Computed values

- parallel bilayer of boron phosphide on WS2 midway between AbA Bc and AbA Ca stacking, stacking notation starts at the bottom, capitals mark anions, common in-plane lattice imposed on the layers: rev-vdW-DF2 (remark: not checked against measurements) electrostatic potential step (vacuum above minus below) 166.8 mV
- parallel bilayer of PtSe2 on SnS2 in AbC CaB stacking, stacking notation starts at the bottom, capitals mark anions, common in-plane lattice imposed on the layers: optB86b-vdW (remark: not checked against measurements) electrostatic potential step (vacuum above minus below) -40.2 mV